Calculated properties

crystal, space group, theory, result
wulfenite (MoPbO4), -, DFT-PBEsol, calculated smallest direct gap 2.674 eV
zinc indium gallium selenide (ZnInGaSe4), I-4, DFT (LDA), electron band mass 0.10 m_e